Formula, System, Theory, Remark, Result
the reaction Ti(NH2)Br* → TiBr* + NH2* on N/Ti-terminated TiN(100), -, harmonic transition-state theory on rev-vdW-DF2, this method missed its lab check on barriers, "log10(kf/s⁻¹) at 200 °C -7.5; log10(kf/s⁻¹) at 300 °C -3.9; log10(kf/s⁻¹) at 400 °C -1.4; log10 kb (s⁻¹ per site, unit coverages) at 300 °C 12.0"
the reaction Ru(acac)2(CO)2* → Ru(acac)(CO)2* + acac* on Al-terminated RuAl(100), acac: acetylacetonate, harmonic transition-state theory on optB88-vdW//rev-vdW-DF2, the same calculation in rev-vdW-DF2 missed its lab check on barriers, "log10(kf/s⁻¹) at 200 °C 9.9; log10(kf/s⁻¹) at 300 °C 10.8; log10(kf/s⁻¹) at 400 °C 11.4; log10 kb (s⁻¹ per site, unit coverages) at 300 °C -9.1; common logarithm of the reaction probability per molecule striking the surface from the gas at 300 °C 0.0"
reaction Hf(NH3)CpCl2* → Hf(NH3)CpCl* + Cl* on Hf/N-terminated HfN(100), -, harmonic transition-state theory on RPBE//rev-vdW-DF2, the program warned about an electronic state, "log10(kf/s⁻¹) at 200 °C 9.7; log10(kf/s⁻¹) at 300 °C 10.3; log10(kf/s⁻¹) at 400 °C 10.7; log10 kb (s⁻¹ per site, unit coverages) at 300 °C 6.5"
the reaction MoOCl4* → MoOCl3* + Cl* on Mo(110) precovered with 7.1 CH3 per nm², 1.12 nm² cell, harmonic transition-state theory on optB88-vdW//rev-vdW-DF2, "the same calculation in rev-vdW-DF2 missed its lab check on clean surfaces' barriers; the layer rearranges into a higher form than its reference, and a lower one may exist; the barrier may be too high, as the path starts above the reactants' lowest state; may be too fast, as any rise to the separated fragments isn't counted", log10(kf/s⁻¹) at 200 °C 3.5; log10(kf/s⁻¹) at 300 °C 5.2; log10(kf/s⁻¹) at 400 °C 6.3
elementary step CoCl2* + SiH3* → CoCl* + SiH3Cl* on Si-terminated CoSi2(111), -, harmonic transition-state theory on rev-vdW-DF2, "this method missed its lab check on barriers; only an estimate, as no saddle converged; further bonds break past the saddle", "common logarithm of the rate constant of the forward reaction in s⁻¹ per site, at 200 °C and unit coverages 6.3; common logarithm of the rate constant of the forward reaction in s⁻¹ per site, at 300 °C and unit coverages 7.3; common logarithm of the rate constant of the forward reaction in s⁻¹ per site, at 400 °C and unit coverages 8.0; log10 kb (s⁻¹ per site, unit coverages) at 300 °C 12.6"
elementary step CH2C(CH)OH* + * → CH2C(CH)O* + H* on Rh(111), -, harmonic transition-state theory on optB88-vdW//rev-vdW-DF2, the same calculation in rev-vdW-DF2 missed its lab check on barriers, "log10(kf/s⁻¹) at 200 °C 5.2; log10(kf/s⁻¹) at 300 °C 6.5; log10(kf/s⁻¹) at 400 °C 7.5; log10 kb (s⁻¹ per site, unit coverages) at 300 °C 7.1"
Me-amd ligand loss from AlH2(Me-amd)* to give AlH2* and Me-amd* on RhAl(110) with Al/Rh termination, "Me-amd: N,N'-dimethylacetamidinate", harmonic transition-state theory on rev-vdW-DF2, "this method missed its lab check on barriers; only an estimate, as no saddle converged; further bonds break past the saddle", "log10(kf/s⁻¹) at 200 °C -8.3; log10(kf/s⁻¹) at 300 °C -4.9; log10(kf/s⁻¹) at 400 °C -2.4; log10 kb (s⁻¹ per site, unit coverages) at 300 °C 5.1; common logarithm of the reaction probability per molecule striking the surface from the gas at 300 °C 0.0"
reaction cyclo[C(CH2CH3)(SiCl)CHCHCHCH]* → cyclo[C(CH2CH3)(Si)CHCHCHCH]* + Cl* on Ni/Si-terminated NiSi(010) (axes b < a < c), -, harmonic transition-state theory on RPBE//rev-vdW-DF2, -, "log10(kf/s⁻¹) at 200 °C 9.1; log10(kf/s⁻¹) at 300 °C 9.7; log10(kf/s⁻¹) at 400 °C 10.2; log10 kb (s⁻¹ per site, unit coverages) at 300 °C 9.5"
CH3C(C)CO* dissociation into CH3CC* and CO* on Ru(0001), -, harmonic transition-state theory on r2SCAN+rVV10//rev-vdW-DF2, the same calculation in rev-vdW-DF2 missed its lab check on barriers, "log10(kf/s⁻¹) at 200 °C 5.5; log10(kf/s⁻¹) at 300 °C 7.0; log10(kf/s⁻¹) at 400 °C 8.1; log10 kb (s⁻¹ per site, unit coverages) at 300 °C 0.2"
Al(CH3)2ClI* → Al(CH3)2I* + Cl* on Al/Sc-terminated Al3Sc(111), -, harmonic transition-state theory on r2SCAN+rVV10//rev-vdW-DF2, the same calculation in rev-vdW-DF2 missed its lab check on barriers, "log10(kf/s⁻¹) at 200 °C 8.6; log10(kf/s⁻¹) at 300 °C 9.2; log10(kf/s⁻¹) at 400 °C 9.7; log10 kb (s⁻¹ per site, unit coverages) at 300 °C 7.5"
reaction Ta(NH3)Cp(CO)2* → TaCp(CO)2* + NH3* on N-terminated ε-TaN(10-11), -, harmonic transition-state theory on RPBE//rev-vdW-DF2, "a bond is so stretched that an adsorbate may be little more than its pieces; a pose with a barely broken bond is lower; the barrier may be far too high, as the path may not begin at the reactant's lowest pose; only an estimate, as no saddle converged", log10(kf/s⁻¹) at 200 °C 11.4; log10(kf/s⁻¹) at 300 °C 11.8; log10(kf/s⁻¹) at 400 °C 12.1
reaction Ni(Me-amd)2* → Ni(Me-amd)* + Me-amd* on Al/Ni-terminated NiAl(110), "Me-amd: N,N'-dimethylacetamidinate", harmonic transition-state theory on optB88-vdW//rev-vdW-DF2, the same calculation in rev-vdW-DF2 missed its lab check on barriers; the saddle has no imaginary mode on a rigid slab, "log10(kf/s⁻¹) at 200 °C 8.6; log10(kf/s⁻¹) at 300 °C 9.3; log10(kf/s⁻¹) at 400 °C 9.8; log10 kb (s⁻¹ per site, unit coverages) at 300 °C 8.0; common logarithm of the reaction probability per molecule striking the surface from the gas at 300 °C 0.0"
splitting of chemisorbed CHCHCHCHCH into adsorbed CHCHCHCCH and a hydrogen adatom on Si-terminated TaSi2(10-12), -, harmonic transition-state theory on optB88-vdW//rev-vdW-DF2, the same calculation in rev-vdW-DF2 missed its lab check on barriers; the surface itself rearranges, "log10(kf/s⁻¹) at 200 °C 6.2; log10(kf/s⁻¹) at 300 °C 7.5; log10(kf/s⁻¹) at 400 °C 8.4; log10 kb (s⁻¹ per site, unit coverages) at 300 °C 5.4"
elementary step CH2CHCHCH2* + * → CH2CHCCH2* + H* on Ir(111), -, harmonic transition-state theory on r2SCAN+rVV10//rev-vdW-DF2, the same calculation in rev-vdW-DF2 missed its lab check on barriers, "log10(kf/s⁻¹) at 200 °C 12.0; log10(kf/s⁻¹) at 300 °C 12.2; log10(kf/s⁻¹) at 400 °C 12.3; log10 kb (s⁻¹ per site, unit coverages) at 300 °C 7.2; common logarithm of the reaction probability per molecule striking the surface from the gas at 300 °C 0.0"
reaction MoI4* + Si* → MoI3* + SiI* on Si-terminated hexagonal MoSi2(10-11), -, harmonic transition-state theory on r2SCAN+rVV10//rev-vdW-DF2, "the same calculation in rev-vdW-DF2 missed its lab check on barriers; the surface itself rearranges; a lower path, on which other bonds change too, may exist", "common logarithm of the rate constant of the forward reaction in s⁻¹ per site, at 200 °C and unit coverages 2.7; common logarithm of the rate constant of the forward reaction in s⁻¹ per site, at 300 °C and unit coverages 4.4; common logarithm of the rate constant of the forward reaction in s⁻¹ per site, at 400 °C and unit coverages 5.7; log10 kb (s⁻¹ per site, unit coverages) at 300 °C 2.0"
cyclo[C(CHCH2)CCCHCH]* → cyclo[C(CHCH)CCCHCH]* + H* on the Si-terminated (111) surface of NiSi2, -, harmonic transition-state theory on optB88-vdW//rev-vdW-DF2, the same calculation in rev-vdW-DF2 missed its lab check on barriers, "log10(kf/s⁻¹) at 200 °C 2.4; log10(kf/s⁻¹) at 300 °C 4.4; log10(kf/s⁻¹) at 400 °C 5.8; log10 kb (s⁻¹ per site, unit coverages) at 300 °C 4.2"
the reaction cyclo[CH(SiCl2)CHCHCHCH]* → (Cp)* + SiCl2* on Si-terminated PtSi(011) (axes b < a < c), -, harmonic transition-state theory on r2SCAN+rVV10//rev-vdW-DF2, the same calculation in rev-vdW-DF2 missed its lab check on barriers, "log10(kf/s⁻¹) at 200 °C -2.8; log10(kf/s⁻¹) at 300 °C 0.1; log10(kf/s⁻¹) at 400 °C 2.1; log10 kb (s⁻¹ per site, unit coverages) at 300 °C 5.3"
conversion of cyclo[CH(SiCl3)CHCHCHCH](ads) to Cp(ads) and SiCl3(ads) on TiSi(210) terminated by silicon (cell setting b < c < a), -, harmonic transition-state theory on rev-vdW-DF2, this method missed its lab check on barriers, "log10(kf/s⁻¹) at 200 °C 5.6; log10(kf/s⁻¹) at 300 °C 6.8; log10(kf/s⁻¹) at 400 °C 7.6; log10 kb (s⁻¹ per site, unit coverages) at 300 °C -8.5; common logarithm of the reaction probability per molecule striking the surface from the gas at 300 °C -2.2"
elementary step AlH3Cl* + * → AlH3* + Cl* on θ-CuAl2(001) with Al termination, -, harmonic transition-state theory on optB88-vdW//rev-vdW-DF2, the same calculation in rev-vdW-DF2 missed its lab check on barriers, "log10(kf/s⁻¹) at 200 °C 9.9; log10(kf/s⁻¹) at 300 °C 10.5; log10(kf/s⁻¹) at 400 °C 11.0; log10 kb (s⁻¹ per site, unit coverages) at 300 °C 10.4"
reaction BC* → B* + C* on Al/Co-terminated CoAl(110), -, harmonic transition-state theory on rev-vdW-DF2, this method missed its lab check on barriers; the saddle has no imaginary mode on a rigid slab, "log10(kf/s⁻¹) at 200 °C 4.8; log10(kf/s⁻¹) at 300 °C 6.2; log10(kf/s⁻¹) at 400 °C 7.2; log10 kb (s⁻¹ per site, unit coverages) at 300 °C 1.0"
the reaction MoCl4* + SiCl3* → MoCl3* + SiCl4* on Si-terminated Mo3Si(110), -, harmonic transition-state theory on RPBE//rev-vdW-DF2, further bonds break past the saddle, "common logarithm of the rate constant of the forward reaction in s⁻¹ per site, at 200 °C and unit coverages -1.9; common logarithm of the rate constant of the forward reaction in s⁻¹ per site, at 300 °C and unit coverages 0.7; common logarithm of the rate constant of the forward reaction in s⁻¹ per site, at 400 °C and unit coverages 2.5; log10 kb (s⁻¹ per site, unit coverages) at 300 °C 2.9"
"decomposition SiHI* → SiI* + H* over Si-terminated IrSi(011), indexed with b < a < c", -, harmonic transition-state theory on optB88-vdW//rev-vdW-DF2, the same calculation in rev-vdW-DF2 missed its lab check on barriers; the saddle has no imaginary mode on a rigid slab, log10(kf/s⁻¹) at 200 °C 8.4; log10(kf/s⁻¹) at 300 °C 9.2; log10(kf/s⁻¹) at 400 °C 9.7